compound; symmetry; system; method; remark; result
amorphous In-Ga-Zn oxide (In:Ga:Zn = 2:1:2); -; "Zn atom (bonded to 5 O; 3.54 Å from the defect) at interstitial H (charge +1; as a hydroxyl; nearest metals Zn at 2.4 Å, In at 2.7 Å, In at 2.7 Å, In at 2.8 Å and Zn at 2.9 Å)"; r²SCAN; "not checked against measurements; a learned potential made the glass; without the cell's charged background, about 0.2 eV higher per unit of positive charge; with the core hole its sign may differ"; "initial-state Zn 1s core-level binding energy shift relative to the Zn average in the defect-free film -0.10 eV; initial-state Zn 1s core-level binding energy shift relative to the same atom in the defect-free structure -0.01 eV"
baddeleyite-type HfO₂; -; S-on-O substitution adjacent to a S-on-O substitution, defect charge +1, S = 1/2, O positions (3 × Hf, d_avg = 2.08 Å) and (3 × Hf, d_avg = 2.08 Å), ~C1 point symmetry; HSE06; this charge is never the stable one; "net unpaired spin on all hafnium atoms combined 0.09 electrons; net unpaired spin on all oxygen atoms combined 0.15 electrons; net unpaired spin on all sulfur atoms combined 0.77 electrons"
GaP (F-43m) with O on 1.56% of the P sites (3.9×10²⁰ cm⁻³); -; periodic array of neutral dopants, at the undoped r2SCAN lattice, no spin-orbit coupling; TASK on r2SCAN geometries; not checked against measurements; rms electron–impurity matrix element times supercell volume at momentum transfer 1.15 Å⁻¹, 0.03 eV from the band edge 38 eV Å³
2nd intermediate in Al-N cleavage with HF₂⁻(aq) as the etching species and the AlCl₂(H₂O)-NHAl(OH)₂(H₂O) cluster standing in for AlN; -; "3 further explicit waters, etchant at 1 mol/L, a path on which the metal first binds the new group; at this point: with the bond whole and a new group other than water on the metal"; ωB97M-V/SMD//B3LYP-D4; -; "Wiberg bond index of the Al–N bond to the leaving group 0.45; intrinsic atomic orbital (IAO) charge on the Al center 1.33 e; net atomic charge of the leaving N from IAO population analysis -1.06 e"
hafnon (HfO₄Si); -; Mn-on-Hf substitution, spin-polarized, total moment 4 μB at charge state -1 and 5 μB at charge state -2; DD-r2SCAN; such values missed their lab check; "Franck–Condon relaxation energy in charge state -1 after a vertical transition from charge state -2 1.29 eV; Huang-Rhys parameter for charge state -1, from the relaxed geometry of charge state -2 32; effective phonon energy ħΩ in charge state -1, along the -1/-2 configuration coordinate 34 meV; Franck–Condon relaxation energy in charge state -2 after a vertical transition from charge state -1 1.51 eV; Huang-Rhys parameter for charge state -2, from the relaxed geometry of charge state -1 40; effective phonon energy ħΩ in charge state -2, along the -1/-2 configuration coordinate 32 meV"
bare Al(111); -; reaction InMe3 → InMe2* + Me* (dissociative adsorption), 1.10 nm² cell; r2SCAN+rVV10; this method missed its lab check on barriers; "activation barrier from the adsorbed state 0.07 eV; E_TS relative to separated reactants -0.69 eV; reverse activation energy 0.45 eV; E_a,overall (largest energy increase from any state to a later one) 0.07 eV"
zincblende AlAs; -; Al-on-As antisite, spin-polarized, total moment 2 μB at charge state +2 and 3 μB at charge state +1; r²SCAN; "one charge is never the lowest (negative U); one charge would lose its carrier to a band; such values missed their lab check"; "effective phonon energy ħΩ in charge state +2, along the +2/+1 configuration coordinate 14 meV; Franck–Condon relaxation energy in charge state +1 after a vertical transition from charge state +2 0.49 eV; Huang-Rhys parameter for charge state +1, from the relaxed geometry of charge state +2 16; effective phonon energy ħΩ in charge state +1, along the +2/+1 configuration coordinate 30 meV; emission FWHM at 0 K for electron capture in charge state +2 0.30 eV"
Al(C₂H₅)₃* → Al(C₂H₅)₂* + C₂H₅* on Br-precovered, Al-terminated Al₃Ta(110) (5.7 Br/nm²); -; in-plane cell area 1.4 nm²; harmonic transition-state theory on r2SCAN+rVV10//rev-vdW-DF2; "the same calculation in rev-vdW-DF2 missed its lab check on clean surfaces' barriers; the barrier may be far too high, as the path may not begin at the reactant's lowest pose; the layer rearranges into a higher form than its reference, and a lower one may exist; any barrier to entering the layer is left out; only an estimate, as no saddle converged; may be too fast, as any rise to the separated fragments isn't counted"; base-10 logarithm of the reaction probability per incident gas molecule at 300 °C, if not blocked by the layer -0.1
wurtzite GaN; P63mc; In on Ga's site next to Li on Ga's site, charge -1, spin 1/2, about Cs symmetry, nucleus: N with 3 Ga at 1.94 Å and 1 Li at 2.36 Å, with the most spin; HSE06; -; atomic p spin population ρ_p (PAW sphere) 0.511 electrons
monoclinic indium gallium zinc oxide InGaZnO₄; P2/m; W-on-In substitution, Ga and Zn ordered in rows, charge +2, spin 1/2, on the In site with 6 O at a mean 2.19 Å, about Ci symmetry, nucleus: O with 1 W at 2.01 Å, 1 Zn at 2.06 Å and 2 In at 2.22 to 2.24 Å, 2.01 Å from the atom with the most spin, mean of 2 alike; HSE06; sensitive to the k-mesh; "smallest-magnitude principal value of the ¹⁷O hyperfine tensor 1.18 MHz; ¹⁷O HFC principal value A_ii (second largest in magnitude) 1.68 MHz; principal component of A(¹⁷O) with the largest absolute value -13.9 MHz; core-polarisation term of the isotropic ¹⁷O HFCC 2.08 MHz"
Cl diffusion in fcc Ir along the Σ3 (112) symmetric tilt grain boundary with tilt axis [11̄0]; -; -; RPBE; the same calculation in r2SCAN missed its lab check; "diffusion activation energy along [11̄0], including any defect formation 2.52 eV; diffusion activation energy along [111̄], including any defect formation 2.60 eV; activation energy in the easiest direction minus the bulk value -0.46 eV; lowest grain-boundary diffusion activation energy relative to bulk, including the segregation energy -1.92 eV"
O absorbed interstitially just under the (100) surface of Rh; -; 1.7 O/nm², most stable site at a depth of 2.15–4.3 Å; BEEF-vdW on rescaled rev-vdW-DF2 geometries; the same calculation in rev-vdW-DF2 missed its lab check on pure metals; "absorption energy (O referenced to gas-phase H₂O − H₂, negative = exothermic) 3.52 eV; energy with respect to surface-adsorbed O 3.07 eV"
pristine (1̄11) facet of m-ZrO₂; -; Si atom (bonded to H and 3 Cl, and to O of the surface) of intact adsorbed SiHCl3, adsorption density 0.75 nm⁻²; r2SCAN ΔSCF on r2SCAN+rVV10 geometries; "not checked against measurements; at best metastable, as a reacted form is lower"; "ΔBE(Si 2p3/2) vs. Si bonded to H and 3 Cl in SiHCl₃(g) -1.52 eV; initial-state contribution to the Si 2p3/2 core-level shift relative to Si bonded to H and 3 Cl in gaseous SiHCl₃ 0.08 eV; final-state part of the Si 2p3/2 XPS binding-energy shift relative to Si bonded to H and 3 Cl in isolated SiHCl₃ -1.60 eV"
amorphous gallium zinc oxide with an atomic Ga:Zn ratio of 1:1; -; "O atom (bonded to 1 Ga and 3 Zn; 3.06 Å from the defect) at an O vacancy holding one H (charge +1; as H on metal; the missing O was bonded to 1 Ga and 2 Zn; nearest metals Zn at 1.7 Å, Zn at 2.0 Å, Ga at 2.9 Å, Ga at 3.0 Å and Ga at 3.4 Å)"; r²SCAN; "such values missed their lab check; a learned potential made the glass"; "¹⁷O quadrupolar coupling constant C_Q 3.75 MHz; η_Q 0.63"
C; Fd-3m; W on C's site, charge +2, W relaxed off the site, no free-carrier scattering, 1e20 defects/cm³; HSE06 (partly with r2SCAN force constants) + T-matrix and Boltzmann transport; "the same calculation in r2SCAN missed its lab check on dopants that give free carriers; from a small supercell, whose images affect the defect strongly"; "average rate of phonon scattering by defects at 4 THz 29 ns⁻¹; average rate of phonon scattering by defects at 6 THz 1300 ns⁻¹; average rate of phonon scattering by defects at 8 THz 190 ns⁻¹; average rate of phonon scattering by defects at 12 THz 93 ns⁻¹; average rate of phonon scattering by defects at 16 THz 180 ns⁻¹; average rate of phonon scattering by defects at 24 THz 180 ns⁻¹"
Ru(0001) surface with a 1/4 ML p(2×2) oxygen adlayer in hcp hollow sites; -; "Si atom (in C4H11NSi; bonded to H and N, and to O and Ru of the surface) of reacted SiH3(NEt2) (split into C4H11NSi (on O and Ru) and 2 × H (on Ru)), adsorption density 0.99 nm⁻²"; PBEsol ΔSCF on r2SCAN+rVV10 geometries; "not checked against measurements; other products may be lower"; core-level Si 2p3/2 binding-energy shift (relative to Si bonded to 3 H and N in gaseous SiH3(NEt2), after adding the adsorbate-free surface's work function) -1.03 eV
ZnO(0001) (wurtzite, hydroxylated, 5.6 bridging OH/nm²); -; "surface Zn atom (bonded to 3 O; 1.5 Å below the adsorbate-free surface's top heavy atom) beside intact adsorbed Si2H6, adsorption density 0.92 nm⁻²"; r2SCAN ΔSCF on r2SCAN+rVV10 geometries; "its lab check passed, but had no case like this; the slab has an unscreened polarization field; the slab's own field lowers the top's lines by roughly 0.2 eV against the substrate's; its calibration, in a metal, may not carry over; at best metastable, as a reacted form is lower; a bond of the surface opens"; Zn 2p3/2 binding energy (referenced to the vacuum level of the adsorbate-free surface, calibrated to one measured line) 1024.56 eV
α-cristobalite SiO₂(101) surface with 4.9 single silanol groups per nm²; -; band of the O-H stretch of OH bonded to Si (one mode per cell) at the reacting site before the step O-SiMe3* + MgCp2 → O-Mg(C5H5)* + Si(C5H5)Me3 (earlier: SiMe3(NMe2) binds at O-H and loses NMe2 as HNMe2), in-plane cell area of 1.6 nm²; GGA-PBEsol; not checked against measurements; out-of-plane IR intensity per cell 32 km/mol
SiH₃SiH₂ adsorbed on the Si-terminated NbSi₂(101̄2) surface pre-covered by 9.1 Cl nm⁻²; -; in-plane cell area 1.53 nm²; RPBE//rev-vdW-DF2; "the same calculation in rev-vdW-DF2 missed its lab check on clean surfaces; the surface itself rearranges; the layer rearranges into a higher form than its reference, and a lower one may exist; an adsorbed state may be short-lived; the layer has a lower arrangement that the search missed; the search may have missed a lower arrangement of the layer; may include a further rebuilding of the surface"; E_form using SiH₄ gas and H₂ gas as references 1.05 eV
GaAs (110) surface, bare before adsorption, with 17.7 × 10¹⁴ O atoms/cm² adsorbed; -; surface area of 1.35 nm² per cell; r2SCAN+rVV10; a rebuilt layer, which a real surface needn't reach; "avg. Bader partial charge prior to modification, surface As binding 1 added O -0.76 e; mean net atomic charge (Bader) after modification, surface As with 1 added O neighbours 0.90 e"
unsupported 8-cation-layer Hf₀.₅Zr₀.₅O₂ (011) slab cleaved from the monoclinic P21/c phase; -; ordering: alternating Hf/Zr planes, added O (as peroxide): 3 per face per cell, cell area: 38 Å²; r2SCAN+rVV10; not checked against measurements; "mean d(M–O_3c) on the lower-E_vac face 2.13 Å; avg. O Bader charge (bound to 3 cations, lower-E_vac face) -1.30 e; mean bond length of peroxide O bound to 2 cations (at the face with the lower vacuum level) 2.18 Å; mean Bader charge of peroxide O bound to 2 cations (at the face with the lower vacuum level) -0.65 e; mean bond length of peroxide O bound to 3 cations (at the face with the lower vacuum level) 2.18 Å; mean Bader charge of peroxide O bound to 3 cations (at the face with the lower vacuum level) -0.73 e"
Re; P63/mmc; free-standing 2.9 nm thick (0001) film, 13 atomic layers, 300 K, current along [1-100]; PBEsol + non-self-consistent spin-orbit coupling on rescaled r2SCAN geometries; "not checked against measurements; a lower magnetic state may have been missed"; "ballistic electrical conductance per unit width with a rigid -0.2 eV shift of the Fermi level 43.2 G₀/nm; ballistic electrical conductance per unit width with a rigid -0.1 eV shift of the Fermi level 41.0 G₀/nm; ballistic electrical conductance per unit width with a rigid +0.1 eV shift of the Fermi level 36.7 G₀/nm; ballistic electrical conductance per unit width with a rigid +0.2 eV shift of the Fermi level 35.7 G₀/nm"
amorphous Hf0.5Zr0.5O2 on amorphous SiO2; -; "O atom (bonded to 1 Si at 1.65 Å and 2 Hf at 2.09 to 2.58 Å; 3.5 Å from the defect's centre; 0.9 Å into the amorphous SiO2 from the interface) at interstitial H (charge +1; 2.0 Å into the amorphous SiO2 from the interface) in a stack"; PBEsol ΔSCF on HSE06 geometries; "atoms' shifts narrowly missed their lab check; one small model of the interface"; contribution of final-state screening to the oxygen 1s XPS shift compared with the same atom without the defect 0.00 eV
bare β-Si3N4(0001); -; "O atom (bonded to H and C; donating an H bond to N) of intact adsorbed HCOOH, coverage 0.67 per nm²"; PBEsol ΔSCF on r2SCAN+rVV10 geometries; "not checked against measurements; the surface is metastable, as it has a lower form; at best metastable, as a reacted form is lower"; BE(O 1s) − BE(O 1s of O bonded to H and C in gaseous HCOOH) -2.79 eV